formula; space group; system; theory; result
PbSnTe2; R-3m; Fe_i defect; the study of a defect (r2SCAN+rVV10, against HSE06's band edges); "defect formation energy for a midgap Fermi level, minimized over the allowed atomic chemical potentials 1.78 eV; energy to form the interstitial from its elemental reservoir at a mid-gap Fermi level 1.78 eV"
Mg3Hg12FeSe16; I-43m; -; r2SCAN+rVV10; formation enthalpy -0.4 eV per atom